{"compound": "K3In2Bi2", "space_group": "Immm", "method": "r2SCAN+rVV10", "atomic volume [Å³ per atom]": 39}